An Os_Zn center in ZnO (charge +3, spin 1/2, about Cs symmetry, nucleus: O with 1 Os at 2.02 Å and 3 Zn at 2.06 to 2.08 Å, 2.02 Å from the atom with the most spin) was studied in HSE06 hybrid DFT, where its site-projected net spin of p character (PAW sphere) equals 0.037 electrons.
Within binary-encounter-Bethe (BEB) theory on G0W0 levels//ωB97X-D3(BJ), gaseous SiHClI (name: chloroiodosilyl radical) (remark: not checked against measurements) is found to have an electron ionization (EI) cross-section peak energy of 58 eV.
A hydroxyl's O at interstitial H (charge +1) in amorphous InGaO_x (In/Ga = 1/2) was studied in HSE06 ΔSCF on r2SCAN geometries (remark: a learned potential made the glass; without the cell's charged background, about 0.2 eV higher per unit of positive charge; some sites aren't minima in HSE06; some sites include a lasting rearrangement of the glass), where its mean O 1s core-level binding-energy shift over 32 sites (relative to the O mean in the defect-free film) equals 1.31 eV, its minimum ΔE_B(O 1s) over 32 sites, referenced to the mean for O in the defect-free film equals 0.59 eV, its highest O 1s core-level shift among 32 sites, relative to the mean O 1s binding energy of the defect-free film equals 2.44 eV, its O 1s BE shift vs. the defect-free film's O mean (average of the 7 sites with 2 Ga as bonded neighbors) equals 1.62 eV, its mean core-level binding-energy shift ΔE_B of O 1s (7 sites bonded to 2 In and 1 Ga, zero at the O average of the defect-free film) equals 1.22 eV and its mean core-level binding-energy shift ΔE_B of O 1s (10 sites bonded to 1 In and 1 Ga, zero at the O average of the defect-free film) equals 1.30 eV.
Within r2SCAN meta-GGA, the (N_P + V_Ga) complex in GaP (lowest-energy configuration for each charge state) (remark: not checked against measurements) is found to have a relaxation volume (charge state -1, electron reservoir at the VBM) of -22.6 Å3, a relaxation volume in charge state -1 with the Fermi level at the conduction band minimum of -19.6 Å3, a linear strain dependence of the formation energy under in-plane biaxial tension on (001), defect charge -1, Fermi level pinned at the valence band edge of 142 meV/%, a dE_f/dε for uniaxial stress ∥ [110] (ε > 0 in tension, q = -1, E_F = E_VBM, min. over orientations) of 22 meV/% and a maximum strain derivative of the defect formation energy over orientations, uniaxial tension along [110], charge state -1, Fermi level at the VBM of 118 meV/%.
Within r2SCAN ΔSCF on HSE06 geometries, an O atom (bonded to 3 Zr at 2.00 to 2.21 Å; 4.8 Å from the defect's centre; 2.4 Å into the amorphous ZrO2 from the interface) at interstitial H (charge -1; 4.0 Å into the amorphous ZrO2 from the interface) in a stack of a-ZrO₂-coated a-Al₂O₃ (remark: atoms' shifts narrowly missed their lab check; one small model of the interface; includes a wider rearrangement of the stack) is found to have an O 1s core-level shift relative to the same atom in the defect-free structure of -0.48 eV.
Within PBEsol on HSE06 geometries, the (Y_Al + Y_Al) complex in sapphire (Al₂O₃) (charge +1, spin 1/2, about C1 symmetry, nucleus: Al with 6 O at 1.80 to 2.01 Å, 1.97 Å from the atom with the most spin) is found to have an e²qQ/h of ²⁷Al of 4.13 MHz and a net unpaired spin inside the atomic Voronoi polyhedron of -0.005 electrons.
A Cl atom (in Cl3Ti; bonded to Ti, and to La of the surface; accepting 2 H bonds from O; one of 2 alike) of the adsorbed product of the step O-H* + TiCl4 → O-TiCl3* + HCl on hydroxylated hexagonal La2O3(0001), with 10.0 OH per nm² (coverage 0.83 per nm²) was studied in r2SCAN on r2SCAN+rVV10 geometries (remark: one of several forms of this termination; the surface is metastable, as it has a lower form; the product may have lower forms; a little less sure, as it converged slowly), where its QTAIM charge of Cl in the presence of the core hole, including the hole's charge equals 0.02 e and its adsorbate's uptake of Bader electrons in response to core ionisation (overstates the charge transfer) equals 0.24.
An In atom (neighbours O at 2.03, 2.07, 2.12, 2.15 and 2.16 Å; nearest metal In at 3.14 Å; 4.92 Å from the defect) at an O vacancy with one H 3.2 Å away (charge 0; as H on metal; the missing O was bonded to 2 Ga and 1 Zn; the metals nearest to the vacant site are Ga at 1.8 Å, In at 1.9 Å, Zn at 1.9 Å, Ga at 3.2 Å and Ga at 3.3 Å) in amorphous oxide with a metal composition of In:Ga:Zn = 2:1:1 was studied in LAK on r2SCAN geometries (remark: a learned potential made the glass; this form is never the stable one in HSE06), where its atomic s spin population ρ_s in the PAW sphere equals 0.003 electrons, its spin-up minus spin-down p occupancy of the atom's PAW sphere equals 0.001 electrons and its local d spin magnetization in the PAW sphere equals 0.001 electrons.
An O atom (bonded to 4 In; 2.32 Å from the defect) at an O vacancy (charge +2; the missing O was bonded to 4 In; nearest metals In at 2.2 Å, In at 2.4 Å, In at 2.6 Å, In at 2.7 Å and In at 3.5 Å) in amorphous InGaO_x (In/Ga = 2/1) was studied in r2SCAN meta-GGA (remark: such values missed their lab check; a learned potential made the glass), where its ¹⁷O QCC (C_Q) equals -3.39 MHz and its asymmetry parameter of the nuclear quadrupole interaction equals 0.46.
Within r2SCAN ΔSCF on r2SCAN+rVV10 geometries, a surface N atom (bonded to H and Al, and to Si of the adsorbate; accepting an H bond from N, donating an H bond to N; level with the adsorbate-free surface's top heavy atom) beside the adsorbed product of the step N-H* + SiH3(NiPr2) → N-SiH3* + HNiPr2 on AlN(10-10) fully covered with Al-NH₂ and N-H groups (one NH₂ per top Al, one H per top N) (at a coverage of 1.08/nm²) (remark: its lab check passed, but had no case like this; the product may have lower forms) is found to have an E_B(N 1s) (adsorbate-free surface E_vac = 0, calibrated to one experimental line) of 401.46 eV, a XPS chemical shift of N 1s from the substrate component of 0.60 eV, a ΔBE_initial(N 1s) vs. substrate peak of -0.07 eV and a final-state contribution to the N 1s core-level shift relative to the substrate peak of 0.67 eV.
Within r2SCAN on HSE06 geometries, Mn on Ge's site in diamond-cubic Ge (Fd-3m) (at the measured lattice, charge -2, spin 5/2, about Td symmetry, nucleus: Ge with 3 Ge at 2.43 to 2.44 Å and 1 Mn at 2.46 Å, 2.46 Å from the atom with the most spin, mean of 4 alike) is found to have a net unpaired spin inside the atomic Voronoi polyhedron of 0.005 electrons.
Within harmonic transition-state theory on rev-vdW-DF2, the reaction Si3H8* → SiH3SiH2SiH2* + H* on Si-terminated tetragonal MoSi2(112) precovered with 3.6 (Cp) per nm² (cell cross-section 1.65 nm^2) (remark: this method missed its lab check on clean surfaces' barriers; the layer rearranges into a higher form than its reference, and a lower one may exist; the search may have missed a lower arrangement of the layer) is found to have a log10(k_f/s⁻¹) at 200 °C of 1.2, a log10(k_f/s⁻¹) at 300 °C of 3.1, a log10(k_f/s⁻¹) at 400 °C of 4.4, a log10(k_rev/s⁻¹) at 300 °C, per site at unit coverages of 3.6 and a log10 of the reactive sticking probability at 300 °C, assuming no blocking by the layer of -10.6.
The (Mg_In + Zn_In) complex in bixbyite In₂O₃ (Ia-3, No. 206) (0 charge state, on the indium site with 6 oxygen neighbors between 2.13 and 2.23 Å) was studied in r2SCAN meta-GGA, where its Bader effective charge of an individual O atom at a distance of 1.1 Å from the defect center equals -1.35 e, its Bader effective charge of an individual O atom at a distance of 2.0 Å from the defect center equals -0.76 e, its Bader effective charge of an individual O atom at a distance of 2.6 Å from the defect center equals -1.34 e, its Bader effective charge of an individual In atom at a distance of 2.7 Å from the defect center equals 1.93 e, its mean Bader charge on 2 O atoms at 2.8 Å from the defect centre equals -1.27 e and its Bader effective charge of an individual O atom at a distance of 3.0 Å from the defect center equals -1.34 e.
Within rev-vdW-DF2, the reaction ScCp2Cl* → Sc(cyclo[CCHCHCHCH])CpCl* + H* on Sc/Si-terminated ScSi(010) (axes c < a < b) is found to have a d_TS(C-H), breaking bond of 1.62 angstrom, an imaginary frequency of the transition state (magnitude, rigid slab) of 1086 cm-1, a transition-state net Bader charge of the adsorbate of -1.32 e and a ZPE difference between transition state and initial state of -0.19 eV.
Within TASK, interstitial O near the interface of HfO2 on Si(001) (0.9 Å into the Si from interface 2, the lower (001) face of Si against HfO2, bonded to 2 Si at charge 0, bonded to 2 Si at charge -2) (remark: one site in one model; one charge is only metastable; its rebonding leaves an atom further out short of a bond; the same calculation in HSE06 missed its lab check) is found to have a Fermi energy relative to the Si VBM at which charge states 0 and -1 are equally stable of 3.51 eV.
Within PBEsol on HSE06 geometries, an Ir_Ga center in GaN (charge +1, spin 1/2, about Cs symmetry, nucleus: Ga with 4 N at 1.93 to 1.99 Å, 3.13 Å from the atom with the most spin, mean of 2 alike) (remark: the isotropic part lacks core polarization) is found to have a ⁶⁹Ga isotropic hyperfine coupling of -11.4 MHz and an axial hyperfine coupling constant b of ⁶⁹Ga (with A∥ = a + 2b) of 0.88 MHz.